First-principles data

crystal & space group & case & theory & result \\
\hline
CuZn3Zr4N8 & Cm & (010) surface & DFT (r2SCAN) & γ_surf 1.53 J m-2 \\
Cs2C14Te3 & P1 & - & DFT (r2SCAN) & cell volume per atom 21.9 A^3/atom \\